DFT results

Ga3P2As (P3m1) by MACE-MPA-0 (machine-learned potential) -> atomic volume 21.8 Å3/atom
GaAlN2 (P3m1) by r2SCAN -> static relative permittivity 9.0